| Crystal | Symmetry | Functional | Remark | Volume [Å^3/atom] |
|---|---|---|---|---|
| Al2 Hf1 Mn1 O6 | R3 | r2SCAN meta-GGA | not the ground state | 9.9 |